First-principles data

## reaction Ru(Me-amd)2* + O* → Ru(Me-amd)* + CH3NC(CH3)(O)NCH3* on Ru(10-15), Me-amd: N,N'-dimethylacetamidinate
rev-vdW-DF2 results
remark: the saddle is only one stage's, and another may be higher; the barrier may be too low, as DFT didn't follow the whole path; the barrier may be far too high, as the path may not begin at the reactant's lowest pose; DFT didn't follow the whole path
Ru-N distance in the transition state (breaking bond): 2.69 Å
C-O distance in the transition state (forming bond): 1.48 Å
magnitude of the transition state's imaginary frequency (rigid slab): 193 cm-1
net Bader charge on the adsorbate in the transition state: -1.32 e
zero-point correction to the forward barrier: -0.02 eV